formula; space group; case; functional; remark; result
BHN(C(CH3)(NCH(CH3)2))(CH(CH3)2) adsorbed on Co(0001); -; -; RPBE//rev-vdW-DF2; the same calculation in rev-vdW-DF2 missed its lab check; ΔE_form (ref. BH3(g), NH3(g), CH4(g), H2(g)) 7.24 eV
rutile (TiO2); -; As_Ti center; DD-RSH-CAM; -; "d_min(As–O), q = +1 1.83 Å; As displacement from the ideal lattice site, charge state +1 0.00 Å; d_min(As–O), q = 0 1.82 Å; As displacement from the ideal lattice site, charge state 0 0.04 Å; d_min(As–O), q = -1 2.04 Å; As displacement from the ideal lattice site, charge state -1 0.03 Å"
rutile-type TiO2 with 7 Ge substituted for Ti per 8 formula units; -; one quasi-random cell, stress-free, space group Immm, the ideal rutile cell's axes a ≤ b; r2SCAN+rVV10; "this method missed its lab check; undoped rutile TiO2 comes out much too soft"; "soft-mode frequency along the a axis 115 cm^-1; soft-mode frequency (E ∥ b) 115 cm^-1; soft TO mode frequency for E ∥ c 470 cm^-1; soft-mode dielectric strength normalised to the sum over all polar phonons (E ∥ a) 0.13; soft-mode fraction of the ionic dielectric constant along b 0.13; relative weight of the soft mode in the phonon part of the permittivity (E ∥ c) 0.93"
SiCl4 adsorbed on bare β-Mo2N(001); -; coverage 0.69 per nm², reacted: split into SiCl2 (on Mo) and 2 × Cl (on Mo), 2 Si-Cl bonds opened; rev-vdW-DF2; "the same calculation in r2SCAN+rVV10 missed its lab check; the surface is metastable, as it has a lower form; other products may be lower"; adsorption energy with surface reaction, referenced to the gas-phase molecule (exothermic negative) -4.34 eV
amorphous indium gallium zinc oxide with an atomic ratio of In:Ga:Zn = 3:1:2; -; "In atom (bonded to 5 O; 3.20 Å from the defect) at interstitial H (charge -1; as a hydroxyl; nearest metals In at 2.4 Å, In at 2.5 Å, Ga at 2.6 Å, Zn at 2.7 Å and Zn at 2.8 Å)"; r2SCAN meta-GGA; "such values missed their lab check, which had only other elements; a learned potential made the glass; metals trap two of the electrons, and in HSE06 such forms are almost never as stable as charge +1"; "C_Q (e²qQ/h) of ¹¹⁵In -175 MHz; η (EFG) 0.81"
TaN; P-62m, hexagonal; interstitial H (H_i) diffusion, no tunneling, in the slowest direction, within the (001) plane; r2SCAN+rVV10 + harmonic transition-state theory on rescaled r2SCAN geometries and vibrations; not checked against measurements; "log10 of the diffusion coefficient in m²/s at 100 °C -49.0; log10 of the diffusion coefficient in m²/s at 400 °C -29.8; log10 of the diffusion coefficient in m²/s at 800 °C -20.9; activation energy for diffusion from the Arrhenius slope at 400 °C 3.19 eV; log₁₀ of the diffusivity prefactor in m²/s at 400 °C -5.9"
an adlayer of OH on Ni/Si-terminated NiSi(111); -; 1.16 nm² cell; rev-vdW-DF2; "the surface itself rearranges; lies above a mixture of thinner and denser layers in rev-vdW-DF2; may be far too high, as forms that rebuild the surface were set aside"; "eΦ at an adsorbate coverage of 13.0 per nm² 4.71 eV; mean Bader charge per adsorbate at 13.0 per nm² -0.79 e"
Σ77 (645)[11-2] symmetric tilt grain boundary in CsCl-type IrAl; -; -; GGA-PBEsol; not checked against measurements; separation energy 3.53 J/m²